* low-cristobalite SiO2(101) (single-silanol coverage: 4.9 nm⁻²), band of the Al-O stretch of OH bonded to Al (mixed with the Si-O stretch of OH bonded to Al and Si; one mode per cell) at the reacting site after the step Al-O-H* + Hf(NMe2)4 → Al-O-Hf(NMe2)3* + HNMe2 (earlier: AlMe3 monomer binds at O-H and loses Me as CH4, then H2O replaces the grafted group's Me with OH, releasing CH4 (twice)), lateral cell size 1.6 nm²: r2SCAN+rVV10 (remark: not checked against measurements; the product may have lower forms) infrared intensity (per cell, field normal to the surface) 47 km/mol
* monoclinic HfO2 (P21/c), In on Hf's site next to Lu on Hf's site, net spin 1 μB at charge -1 and 0 μB at charge -2, in a metastable form at charge -1: HSE06 + one-dimensional multiphonon theory (remark: one charge is never the lowest (negative U); the pair isn't bound at some charges; the host also self-traps holes; from an extrapolated curve; near or past the s-wave limit, so it only shows fast capture; such values missed their lab check badly, and real capture can be far faster) direct multiphonon capture cross-section at 300 K (hole capture at charge -2) 3e-12 cm², direct multiphonon capture cross-section at 150 K (hole capture at charge -2) 6.1e-12 cm², direct multiphonon capture cross-section at 450 K (hole capture at charge -2) 2e-12 cm², direct multiphonon capture coefficient at 300 K (hole capture at charge -2) 2e-05 cm³/s, activation energy of the capture cross-section near 300 K (hole capture at charge -2) -0.03 eV
* orthorhombic TiSi2 (Cmcm), interstitial N atom, N incorporated from NH3 with loss of H2, at its preferred site coordinated to 3 Si and 2 Ti: RPBE on rescaled r2SCAN geometries (remark: not checked against measurements) solution energy (without zero-point energy) 2.29 eV, solution energy (with zero-point energy from r2SCAN) 1.90 eV
* amorphous As2Se3, one HF molecule, at one cell's lowest site, centred 2.72 Å from the nearest atom of the undisturbed glass, closest contact H to Se 2.17 Å, at rest: r2SCAN+rVV10 (remark: a learned potential made the glass) harmonic wavenumber of the guest with the glass held still (highest mode) 3240 cm-1, harmonic wavenumber of the guest with the glass held still (2nd highest mode) 660 cm-1, harmonic wavenumber of the guest with the glass held still (3rd highest mode) 620 cm-1, harmonic wavenumber of the guest with the glass held still (4th highest mode) 180 cm-1, harmonic wavenumber of the guest with the glass held still (5th highest mode) 110 cm-1, harmonic wavenumber of the guest with the glass held still (6th highest mode) 70 cm-1
* Ruddlesden-Popper Sr5Ti4O13 with 4 Ba for Sr in 2 formula units, lowest arrangement found, stress-free, space group Fmm2: HSE06 on r2SCAN+rVV10 geometries (remark: not checked against measurements) theoretical band gap 3.3 eV
* one C atom on free-standing graphene with a single C vacancy whose 3 rim atoms are replaced by N, at its landing spot on the sheet: rev-vdW-DF2 on r2SCAN+rVV10 geometries net spin moment 0.69 μB
* amorphous indium gallium oxide with an atomic In:Ga ratio of 1:2, O atom (bonded to 2 In and 1 Ga at 1.87 to 2.15 Å), non-defective cell, melt-quench realization 6: r2SCAN with semicore states (remark: such values missed their lab check; a learned potential made the glass) quadrupole coupling C_Q of ¹⁷O 4.07 MHz
* bond-breaking step MoO2F2* → MoO2F* + F* on oxygen-precovered molybdenum (110), 10.7 O nm⁻², simulation cell of 1.12 nm² in the surface plane: harmonic transition-state theory on optB88-vdW//rev-vdW-DF2 (remark: the same calculation in rev-vdW-DF2 missed its lab check on clean surfaces' barriers; the layer has a lower arrangement that the search missed; the layer rearranges into a higher form than its reference, and a lower one may exist) log10 of the reaction probability per collision from the gas (300 °C, if the layer doesn't block it) 0.0
* hexagonal GaN (P63mc), Zn_Ga at the perfect basal screw dislocation, Burgers vector 1/3⟨11-20⟩, line along ⟨11-20⟩, core structure: shuffle set, in the middle of a six-membered ring, one defect per 12.7 Å of line: HSE06 on r2SCAN geometries (remark: the same calculation in r2SCAN missed its lab check in Si) binding energy to the dislocation (positive if they attract, charge -1) 0.52 eV, binding energy to the dislocation (positive if they attract, charge 0) 1.01 eV
* monoclinic ZrO2 (P21/c), Ge on Zr's site, neutral, 1e20 defects/cm³, 300 K, relaxation-time approximation: HSE06 (partly with r2SCAN force constants) + T-matrix and Boltzmann transport (remark: the same calculation in r2SCAN missed its lab check; the host's anharmonic force constants fit less well than usual) phonon frequency (below which 50% of the heat is carried) 2.7 THz, phonon mean free path (below which 50% of the heat is carried) 22 nm
* the reaction CH3CH2I* → CH2CH2I* + H* on Ru(0001) precovered with 2.0 CH2CHCHCH2 per nm², 1.02 nm² cell: optB88-vdW//rev-vdW-DF2 (remark: the same calculation in rev-vdW-DF2 missed its lab check on clean surfaces' barriers; an adsorbed state may be short-lived; the saddle is mainly another motion than the bond's breaking; further bonds break past the saddle; the top lies below the separated reactants or products) reverse activation barrier from the separately adsorbed products -0.07 eV
* lone Ni adatom on an octahedrally coordinated (1T) SnS2 monolayer: HSE06+D3(BJ)//r2SCAN+rVV10 (remark: the same calculation in r2SCAN+rVV10 missed its lab check on metal adatoms) adsorption energy from the free atom (negative if bound) -3.397 eV
* gas-phase ligand exchange Rh(EtCp)(chd) + AlCl3 → Rh(chd)Cl + Al(EtCp)Cl2, chd: 1,3-cyclohexadiene: r2SCAN-D4//ωB97X-D3(BJ) (remark: not checked against measurements) transition-state enthalpy at 298 K (relative to the separated reactants, singlet path, step 1 of 2) -25.9 kJ/mol
* cubic BAs (F-43m), Sc on B's site, in its lowest form at each charge: DD-r2SCAN (remark: not checked against measurements) lowest principal value of the elastic dipole (positive if it expands the crystal) (charge 0) 1.2 eV, middle principal value of the elastic dipole (positive if it expands the crystal) (charge 0) 24.9 eV, highest principal value of the elastic dipole (positive if it expands the crystal) (charge 0) 24.9 eV
* a single Sn adatom at an A step (with a square microfacet) of Ag(111): r2SCAN+rVV10 distance to the nearest Ag atom (at the step's foot) 2.83 Å, Bader charge (at the step's foot) 0.27 e, magnitude of its Hirshfeld spin moment (at the step's foot) 0.00 μB
* amorphous Ga2O3, O atom (bonded to 3 Ga; 2.91 Å from the defect) at an O vacancy holding one H (charge -1; as H on metal; the missing O was bonded to 3 Ga; nearest metals Ga at 1.9 Å, Ga at 1.9 Å, Ga at 2.0 Å, Ga at 2.6 Å and Ga at 3.2 Å): DFT-r2SCAN (remark: such values missed their lab check; a learned potential made the glass; metals trap two of the electrons) quadrupole coupling C_Q of ¹⁷O 6.79 MHz, field-gradient asymmetry η 0.39
* monoclinic InAl7N8 (Cm), Be on the Al site, chemically ordered alloy, 4b site, 4 N neighbors, mean bond length 1.89 Å: DD-RSH-CAM (remark: this method missed its lab check) transition level above valence band (+1/0) 0.62 eV, transition level below conduction band (+1/0) 4.60 eV
* a free-standing (001) film of 6 cation layers cut from polar orthorhombic (Pca21) HfO2, polar axis c, 1×2 cell, with 2 × (OH⁻ added on the positive face and H⁺ added on the negative face), doped with 2 La for Hf and 1 O vacancy per 52 Å² cell, dopants in the outermost cation layer at the polarization's positive face: r2SCAN+rVV10 (remark: not checked against measurements) mean change on doping in the bond vectors of cation layer 1 (counted from the polarization's positive face) 0.88 Å, mean change on doping in the bond vectors of cation layer 2 (counted from the polarization's positive face) 0.27 Å, mean change on doping in the bond vectors of cation layer 3 (counted from the polarization's positive face) 0.08 Å, mean change on doping in the bond vectors of cation layer 4 (counted from the polarization's positive face) 0.03 Å, mean change on doping in the bond vectors of cation layer 5 (counted from the polarization's positive face) 0.02 Å, mean change on doping in the bond vectors of cation layer 6 (counted from the polarization's positive face) 0.01 Å
* amorphous In2O3, In atom (bonded to 6 O; 3.94 Å from the defect) at interstitial H (charge +1; as a hydroxyl; nearest metals In at 2.7 Å, In at 2.7 Å, In at 2.7 Å, In at 3.2 Å and In at 3.8 Å): HSE06 on r2SCAN geometries (remark: such values missed their lab check, which had only other elements; a learned potential made the glass; the structure isn't a minimum in HSE06) quadrupole coupling C_Q of ¹¹⁵In 195 MHz
* AlAs (F-43m) with a substitutional oxygen concentration of 1.4×10²¹ cm⁻³ (6.25% of the arsenic sublattice), regular array of uncharged dopant atoms, r2SCAN-optimized cell of the undoped host, site point group 3m, spin-orbit effects omitted: HSE06 on r2SCAN geometries (remark: not checked against measurements) shift on doping of the lowest level into which the conduction band edge splits (minority spin) -0.681 eV, spectral weight of the lowest level into which the conduction band edge splits (minority spin) 10 %, shift on doping of the second-lowest level into which the conduction band edge splits (minority spin) 0.041 eV, spectral weight of the second-lowest level into which the conduction band edge splits (minority spin) 64 %, shift on doping of the third-lowest level into which the conduction band edge splits (minority spin) 0.405 eV, spectral weight of the third-lowest level into which the conduction band edge splits (minority spin) 21 %
* isolated Au adatom on the bare InAs(110) surface: r2SCAN+rVV10 distance to the nearest As atom (at the easiest hop's saddle) 2.69 Å, height above the clean surface's outermost atom (at the easiest hop's saddle) 0.44 Å, Bader charge (at the easiest hop's saddle) -0.29 e, magnitude of its Hirshfeld spin moment (at the easiest hop's saddle) 0.26 μB
* MgO, Na–vacancy complex (Na_Mg–V_O), charge 0, spin 1/2, about C4v symmetry, nucleus: O with 6 Mg at 2.09 to 2.11 Å, 6.33 Å from the atom with the most spin, mean of 4 alike: r2SCAN on HSE06 geometries (remark: in a test radical the isotropic part was over 25% off the all-electron value) isotropic ¹⁷O hyperfine coupling a -1.33 MHz, axial ¹⁷O hyperfine coupling b (A∥ = a + 2b) -0.14 MHz
* gaseous CuC10H19N2 in the saturated vapor over solid Cu2(C10H19N2)2 (C10H19N2 has SMILES CC(C)(C)N=C1CCC(C)(C)[N-]1), molecular solid, P21/c, 2 f.u. per primitive cell: r2SCAN+rVV10//rev-vdW-DF2 (remark: the same calculation in rev-vdW-DF2 missed its lab check on differences between like compounds; melting and decomposition are ignored) mole fraction (at the temperature where the vapor pressure is 1 Torr) 4.6e-17
* a-GeSe2, one NH3 molecule, transition-state structure in one cell's limiting constriction, whose centre lies 2.56 Å from the nearest atom of the undistorted network, shortest contact 2.45 Å from guest H to host Se: r2SCAN+rVV10 (remark: a learned potential made the glass; a lower path may be missing) Bader charge of the molecule 0.02 e, longest bond length in the molecule 1.025 Å, largest displacement of an atom of the glass 0.57 Å, strain energy of the glass 0.66 eV
* second reaction intermediate of Si-Ge bond breaking in the wet etching of SiGe by aqueous HF2⁻ (cluster model Si(GeH3)(OH)2-GeH3), 4 further explicit waters, etchant at 1 mol/L, associative path; at this point: with the bond broken and a new group on the center: B3LYP-D4/C-PCM Si-Ge distance (bond to the leaving group) 4.258 Å, Si-F distance (new bond) 1.631 Å, angle between the new bond and the bond to the leaving group 81 degrees
* monoclinic ZrO2 of space group P21/c doped with Al at a 3.12% cation-site fraction and H at a 1.56% anion-site fraction, relaxed lattice parameters and positions (zero stress), one Zr31AlO63H SQS, no configurational averaging: r2SCAN+rVV10 effective coordination number of Al 4.9, mean bond length of Al 1.904 Å, effective coordination number of Zr 6.7, mean bond length of Zr 2.138 Å, effective coordination number of O 3.4, mean bond length of O 2.131 Å
* HfZrO4 (Pc), C on O's site next to Mg on Hf's site, polar orthorhombic phase, Hf and Zr in alternate (001) planes, charge -1, spin 1/2, on the O site with 2 Hf and 1 Zr at a mean 2.11 Å, about C1 symmetry, nucleus: O with 1 C at 1.40 Å, 1 Mg at 2.01 Å and 1 Zr at 2.14 Å, 1.4 Å from the atom with the most spin: r2SCAN on HSE06 geometries (remark: in a test radical the isotropic part was over 25% off the all-electron value) isotropic ¹⁷O hyperfine coupling a -25.8 MHz, axial ¹⁷O hyperfine coupling b (A∥ = a + 2b) -19.5 MHz
* a single Mo adatom on Al(111) with Si in a quarter of its top layer: transition-state theory on RPBE with r2SCAN+rVV10's prefactor (remark: not checked against measurements; the adatom is metastable, as it's lower once it enters or rearranges the surface; the added element's arrangement is assumed) rate per path of hopping in the easiest direction (25 °C) 8.6e-13 s⁻¹, rate per path of hopping in the easiest direction (100 °C) 9.3e-08 s⁻¹, rate per path of hopping in the easiest direction (250 °C) 0.051 s⁻¹, rate per path of hopping in the easiest direction (400 °C) 78 s⁻¹
* amorphous In-Zn oxide (In:Zn = 2:1), In atom (bonded to 5 O; 3.73 Å from the defect) at interstitial H (charge +1; as a hydroxyl; nearest metals In at 2.6 Å, In at 2.7 Å, In at 3.0 Å, In at 3.1 Å and In at 3.1 Å): DFT-r2SCAN (remark: not checked against measurements; a learned potential made the glass; includes a lasting rearrangement of the glass; without the cell's charged background, about 0.2 eV higher per unit of positive charge; with the core hole its sign may differ) initial-state In 1s binding-energy shift (relative to its element's mean in the defect-free film) -0.47 eV, initial-state In 1s binding-energy shift (relative to the same atom without the defect) 0.31 eV
* rutile GeO2 (P42/mnm), Hg on the Ge site, charge -1, spin 1/2, about D2h symmetry, nucleus: O with 2 Ge at 1.78 Å and 1 Hg at 2.15 Å, 2.15 Å from the atom with the most spin, mean of 2 alike: DFT-HSE06 net p spin on the atom (in its PAW sphere) -0.005 electrons
* Ge, As–H complex (As_Ge–H_i), at the measured lattice, charge 0, C3v symmetry, local vibrational mode: the 2nd highest of 2, a bend or wag of H across its bond to Ge, 2-fold degenerate: RPBE (remark: the cell may be too small) harmonic wavenumber (64-site cell, one k-point) 685 cm-1
* pristine AlN(10-10), ordered monolayer of the amine C10H6F17N (R-NH2 → RNH2*, R = 1H,1H,2H,2H-perfluorodecyl), 3.24 molecules per square nanometre, with 1 in the computational cell: rev-vdW-DF2 (remark: this kind of calculation missed its lab check; such changes were mostly too negative; protons moved, so the layer isn't quite the equation's product) change in work function on coating (the step in the vacuum level, with no band bending) 0.21 eV